DFT results

According to PET-MAD-S 1.6 (machine-learned potential), tetragonal Ta-V-Ir-Al compound TaVIr6Al4 in No. 139 has a formation energy of -0.89 eV/atom.
At the BLYP level, tetragonal Au5SiP in No. 123 (remark: doubtful: it includes the strain energy of another functional's geometry) shows a formation energy of 0.31 eV/atom.
At the DFT-PBEsol level, Hf2RhNiCu2Al2 in P-4m2 shows a formation energy of -0.56 eV/atom.
According to optB88-vdW, tetragonal Ti-Au compound Ti3Au in No. 139 (remark: doubtful: it includes the strain energy of another functional's geometry) has a formation energy of -0.28 eV/atom.